Computed values

r2SCAN predicts that tetragonal BDyPtRh2 (No. 123) has an electronic DOS in a window of about ±0.2 eV centered on the Fermi energy of 0.502 states/eV per atom, a spin polarisation of the electronic states near the Fermi level of -83.91 % and a maximum local spin moment of 4.810 μ_B.
r2SCAN gives Na3LiSr2O4 (Cm) a calculated E_gap of 3.51 eV.
PBEsol predicts that monoclinic Ni5O16V4Zn (No. 12) has a net magnetization of 0.38 μ_B/atom.
HSE06 gives Ag2In (R3m) a formation energy per atom of 0.00 eV atom⁻¹.
PET-OMat-S (machine-learned potential) predicts that trigonal Cl6PbTl2 (No. 164) has a formation energy per atom of -1.03 eV atom⁻¹.
PBEsol gives tetragonal MoV5 (No. 123) a cell volume per atom of 13.3 Å³/atom.
r2SCAN+rVV10 gives trigonal Al2InLuO6 (No. 164) a cell volume per atom of 11.0 Å³/atom.
r2SCAN+D3(BJ) gives orthorhombic ordered In0.5Al0.5N (No. 31) (+1.6% strain along the [010] axis, no transverse cell relaxation) a calculated lowest direct bandgap of 1.383 eV. In experiments on In0.5Al0.5N (alloy, wurtzite, P63mc), the optical gap is 2.56 eV (film, sputtered on sapphire, degenerate n-type 10^20-10^21 cm-3, Burstein-Moss shifted).
HSE06 predicts that hexagonal diamond Si (No. 194) (biaxially strained by -3% in the (10-10) plane) (remark: doubtful: the step to a band edge, which was taken from another method's bands, may not hold here) has a calculated lowest direct bandgap of 1.225 eV. Experiment gives unstrained Si (Fd-3m) a smallest direct gap of 3.3 eV (approximate direct optical transition threshold).
PBEsol predicts that cubic CaCu4Rh (No. 216) (lattice parameters set to CaAgCu4 values) has an electron-phonon coupling parameter of 0.282 and an electron mean free path at room temperature of 5.549 nm.
PBEsol predicts that orthorhombic InPt2Sc (No. 63) has an electronic DOS in a window of about ±0.2 eV centered on the Fermi energy of 0.479 states/eV per atom, a VRH shear modulus G of 56.04 GPa, a VRH-averaged elastic modulus E of 150.4 GPa, a Poisson's ratio (Voigt–Reuss–Hill average) of 0.342, a longitudinal wave speed c_L in a polycrystal of 4.177 km s⁻¹ and an isotropic aggregate V_S of 2.050 km s⁻¹.
HSE06 predicts that orthorhombic ordered Hg0.25Mg0.75Te0.5Se0.5 (No. 38) (remark: doubtful: it includes the strain energy of another functional's geometry) has a mixing enthalpy with respect to Amm2 HgMg3Te4 and Amm2 HgMg3Se4 of 17.11 meV atom⁻¹.
PET-OMat-S (machine-learned potential) gives LiTaOsGe (F-43m) a frequency of the lowest Γ-point optical mode (negative values denote imaginary frequencies) of 168.5 cm-1, an orientation-averaged phonon thermal conductivity at room temperature of 20.90 W m-1 K-1 and an isotopically pure lattice thermal conductivity κ_pure at room temperature, averaged over x, y and z of 22.09 W m-1 K-1.
PBEsol predicts that monoclinic GeN2OSi (No. 8) (biaxially strained by +1.5% in the (001) plane) has a cell volume per atom of 13.2 Å³/atom.
mBEEF gives TaRu4CN4 (P3m1) an electronic DOS in a window of about ±0.2 eV centered on the Fermi energy of 0.758 states/eV per atom.
PBEsol predicts that Hg2Zn3S5 (R3m) has a cell volume per atom of 21.5 Å³/atom.
PET-MAD-S 1.6 (machine-learned potential) gives orthorhombic ordered Ga0.75Al0.25P0.5As0.5 (No. 25) a formation energy per atom of -0.52 eV atom⁻¹.
r2SCAN gives tetragonal Co2HfSi2 (No. 139) a cell volume per atom of 13.1 Å³/atom.
HSE06+BSE predicts that monoclinic O2Sc (No. 12) has a binding energy E_b of the lowest-energy direct exciton of 0.738 eV, a lowest optically allowed excitonic transition energy of 4.658 eV and a refractive index at 589 nm including excitonic effects of 2.171.
PBEsol predicts that orthorhombic ordered Hg0.25Mg0.5Zn0.25Se0.25Te0.75 (No. 38) has an electron band mass of 0.12 m0.
r2SCAN gives SrThCl6 (R-3) (+2.25% shear strain between [11-20] and [0001]) a static dielectric constant κ of 7.1.
HISS predicts that orthorhombic Ni5Ta (No. 65) has a frequency of the lowest Γ-point optical mode (negative values denote imaginary frequencies) of 141.9 cm-1.
BLYP gives hexagonal AgCu (No. 194) a frequency of the lowest Γ-point optical mode (negative values denote imaginary frequencies) of 70.09 cm-1.
MACE-MPA-0 (machine-learned potential) predicts that hexagonal Ir2NiTi3Zn3 (No. 189) has a bulk modulus K of 122 GPa.
PBEsol predicts that orthorhombic Ag3CdIn2Pd3Pt3 (No. 35) has a bulk modulus K of 162 GPa.
HSE06 predicts that orthorhombic Al4BiNP2 (No. 25) has a calculated E_gap of 0.00 eV.
PBEsol predicts that cubic Cr3Ge (No. 221) has an electronic DOS in a window of about ±0.2 eV centered on the Fermi energy of 1.478 states/eV per atom and an average v_F of 2.264 10⁵ m/s.
DD-r2SCANH gives orthorhombic AgCaTe3Y (No. 63) a calculated E_gap of 1.59 eV.
HSE06 predicts that BaZrP2 (R-3m) has a frequency of the lowest Γ-point optical mode (negative values denote imaginary frequencies) of 96.72 cm-1.
HSEsol gives Zr2S (P63/mmc) a frequency of the lowest Γ-point optical mode (negative values denote imaginary frequencies) of 87.58 cm-1.
r2SCAN+D3(BJ) predicts that BSeF (R3m) (remark: doubtful) has a directionally averaged hole effective mass (harmonic mean) of 0.325 m0.
r2SCAN gives Ni2Ga2Sn (P-3m1) (-4.5% biaxial strain in the (0001) plane) a frequency of the lowest Γ-point optical mode (negative values denote imaginary frequencies) of 135.5 cm-1.